DFT results

DFT-PBEsol run on MgPd5Te (P4/mmm), wavelength: 633, thickness: 10 finished: minimum ħω_p over polarizations = 2.78 eV, intermediate principal plasma energy normalized to the largest = 0.69, reflectance at 633 nm = 66 %, plasmonic quality factor −ε1/ε2 at 633 nm = 0.48, lightness L* = 84, CIELAB red–green component = 0.00
DFT-r2SCAN run on Mo-Tc compound Mo7Tc (No. 123) finished: ρ = 10.32 g/cm3, energy above the convex hull of competing phases = 19 meV atom⁻¹, cohesive energy = 5.69 eV atom⁻¹, electronic density of states at the Fermi level N(EF) = 0.73 per eV per atom
AMSET without the carriers' screening of phonons (r2SCAN's bands fitted to HSE06's, with spin-orbit coupling) run on Cl2 Ge1 La2 (No. 166), temperature: 900, bands: hse06, carriers: holes, doping: 19 finished: AMSET-calculated hole mobility μh at 900 K = 2 cm²/Vs, hole drift mobility along the second-best axis at T = 900 K from AMSET = 2 cm²/Vs, ratio of POP to total scattering rate for holes in the pristine crystal at T = 900 K = 89 %, Fröhlich scattering rate for holes in the pristine material at 900 K = 562.6 per ps, AMSET-calculated mobility at 900 K for a hole concentration of 10¹⁹ cm⁻³ = 2 cm²/Vs, σ (p = 10¹⁹ cm⁻³, 900 K, AMSET) = 7 S/cm
r2SCAN with independent particles and HSE06's gap, at 589 nm run on Bi2 O11 Te4 (No. 15), gap: HSE06, wavelength: 589, thickness: 500 finished: sub-direct-gap refractive index n(589 nm) = 2.23, birefringence at 589 nm (if below the direct band gap) = 0.237
DFT-HSE06 run on CuTaO3 (copper tantalum oxide) (No. 12), temperature: 300 finished: HSE06 lattice thermal conductivity κ_lat in the c direction at 300 K from the phonon Boltzmann equation = 4.74 W/m·K
phonons at Γ and the response to a field (r2SCAN+rVV10) run on Ge1 Te4 Zr1 (No. 36) finished: static dielectric constant used in AMSET = 16.7, effective polar optical phonon energy = 15 meV
G0W0@r2SCAN, with spin-orbit coupling where it matters, at 300 K run on In5As3Se3 (Cm), start: r²SCAN, carriers: holes finished: m*_DOS (holes, G0W0) = 0.48 m_e
DFT-r2SCAN run on Sc2Zn15Al2 (R-3m) finished: electron–phonon coupling constant times mean square phonon energy (r2SCAN, including any spin–orbit correction) = 92 meV², logarithmic average phonon frequency ω_log in r2SCAN, including any spin-orbit correction = 14.8 meV
DFT-r2SCAN run on La2Hg3Sn3 (Pmmm) finished: atomic volume = 26.9 Å³ per atom
r2SCAN+rVV10 run on NaSrHg (I4/mmm) finished: shear modulus = 11 GPa, modulus of elasticity in tension = 28 GPa
strained cells' levels (r2SCAN, without spin-orbit coupling) run on Ba3ZnO4 (barium zinc oxide) (No. 167), temperature: 900, bands: hse06, carriers: holes, doping: 19 finished: deformation potential E_def of the valence band = 1.1 eV
AMSET without the carriers' screening of phonons (r2SCAN's bands fitted to HSE06's, with spin-orbit coupling) run on sulvanite Cu3NbSe4 (P-43m), temperature: 600, bands: hse06, carriers: holes, doping: 19 finished: AMSET-calculated hole mobility μh at 600 K = 125 cm²/Vs, hole drift mobility along the second-best axis at T = 600 K from AMSET = 125 cm²/Vs, ratio of POP to total scattering rate for holes in the pristine crystal at T = 600 K = 89 %, Fröhlich scattering rate for holes in the pristine material at 600 K = 16.0 per ps, AMSET-calculated mobility at 600 K for a hole concentration of 10¹⁹ cm⁻³ = 50 cm²/Vs, σ (p = 10¹⁹ cm⁻³, 600 K, AMSET) = 80 S/cm